Simulation summary

compound	symmetry	case	functional	result
BiIn<sub>3</sub>Ni<sub>2</sub>	No. 42	-	DFT-LDA	density of states within about 0.4 eV of the Fermi level 0.498 states/eV per atom
S<sub>3</sub>Se<sub>3</sub>Ti<sub>2</sub>Zr	No. 146	-	DFT-LDA	density of states within about 0.4 eV of the Fermi level 0.292 states/eV per atom
Ga<sub>2</sub>Ni<sub>9</sub>Zn	No. 123	neutral gallium-on-nickel antisite defect (site 3 of 4), 48-atom cell	DFT (PBEsol)	density of states within about 0.4 eV of the Fermi level 1.036 states/eV per atom; spin polarisation near the Fermi level -25.38 %; net spin moment of the cell 8.514 μB; largest spin moment on one atom 0.406 μB
Hf<sub>4</sub>RhZn	No. 123	-	OFR2	density of states within about 0.4 eV of the Fermi level 0.651 states/eV per atom
C<sub>6</sub>Ta<sub>4</sub>TiW	No. 156	hafnium-on-tantalum substitution (site 2 of 4), 1 in 16	DFT (PBEsol)	density of states within about 0.4 eV of the Fermi level 0.312 states/eV per atom
NiPt<sub>3</sub>Si<sub>4</sub>Zr<sub>2</sub>	No. 115	-	mBEEF	density of states within about 0.4 eV of the Fermi level 0.352 states/eV per atom
C<sub>2</sub>Ca<sub>2</sub>CoN<sub>2</sub>	No. 72	-	DFT (PBEsol)	density of states within about 0.4 eV of the Fermi level 0.293 states/eV per atom
O<sub>3</sub>RuSr	No. 20	neutral strontium vacancy (10-fold site), 40-atom cell	hybrid DFT (HSE06)	density of states within about 0.4 eV of the Fermi level 0.343 states/eV per atom
AuCu<sub>2</sub>Sn<sub>3</sub>	No. 164	neutral tin vacancy (site 1 of 3), 36-atom cell	hybrid DFT (HSE06)	density of states within about 0.4 eV of the Fermi level 0.304 states/eV per atom
AsCoNi	No. 216	-	rev-vdW-DF2	density of states within about 0.4 eV of the Fermi level 0.724 states/eV per atom
Ti8O15	P-1	F substituting for O (site 14 of 15), 1 in 30	DFT (r2SCAN)	density of states within about 0.4 eV of the Fermi level 0.408 states/eV per atom; spin polarisation near the Fermi level 49.77 %; net spin moment of the cell 4.99 μB; largest spin moment on one atom 0.423 μB
N<sub>4</sub>TiV<sub>2</sub>Zr	No. 160	-	hybrid DFT (HSE06)	density of states within about 0.4 eV of the Fermi level 0.402 states/eV per atom
La9Al3O2	P-3m1	C substituting for O, 1 in 4	DFT (r2SCAN)	density of states within about 0.4 eV of the Fermi level 0.821 states/eV per atom
PPt<sub>5</sub>Sn	No. 123	iridium-on-platinum substitution (11-fold site), 1 in 20	DFT (r2SCAN)	density of states within about 0.4 eV of the Fermi level 0.311 states/eV per atom
Ge<sub>5</sub>Si<sub>8</sub>Sn	No. 160	-	GFN1-xTB (tight binding)	density of states within about 0.4 eV of the Fermi level 0.102 states/eV per atom
Al<sub>5</sub>Ba<sub>4</sub>GaSr	No. 187	-	r2SCAN+SOC	density of states within about 0.4 eV of the Fermi level 0.620 states/eV per atom